Zn3MnSe4 (P-43m)
functional: r2SCAN
average on-site IFC (Zn): 94 N/m
average on-site IFC (Mn): 109 N/m
average on-site IFC (Se): 132 N/m

Cd1 Dy1 Ni4 (F-43m, cubic)
functional: r2SCAN
average on-site IFC (Dy): 150 N/m
average on-site IFC (Ni): 127 N/m
average on-site IFC (Cd): 101 N/m

Cu1 F4 Sr1 (I4/mcm, tetragonal)
functional: r2SCAN
average on-site IFC (Sr): 139 N/m
average on-site IFC (Cu): 264 N/m
average on-site IFC (F): 106 N/m

Ga1 Ho3 S6 (Cmc21, orthorhombic)
functional: r2SCAN
average on-site IFC (Ho): 133 N/m
average on-site IFC (Ga): 183 N/m
average on-site IFC (S): 126 N/m

Fe2 In1 O6 Sn1 (P1, triclinic)
functional: r2SCAN+U
average on-site IFC (Fe): 200 N/m
average on-site IFC (In): 260 N/m
average on-site IFC (Sn): 389 N/m
average on-site IFC (O): 194 N/m

Bi1 Fe1 O4 (I41md, tetragonal)
functional: r2SCAN+U
average on-site IFC (Bi): 430 N/m
average on-site IFC (Fe): 201 N/m
average on-site IFC (O): 185 N/m

Cu2 Hg1 S3 Si1 Te1 (Cm, monoclinic)
functional: r2SCAN
average on-site IFC (Cu): 55 N/m
average on-site IFC (Hg): 65 N/m
average on-site IFC (Si): 243 N/m
average on-site IFC (Te): 150 N/m
average on-site IFC (S): 145 N/m

Fe3Al2Si3 (P-1)
functional: r2SCAN
average on-site IFC (Fe): 281 N/m
average on-site IFC (Al): 177 N/m
average on-site IFC (Si): 219 N/m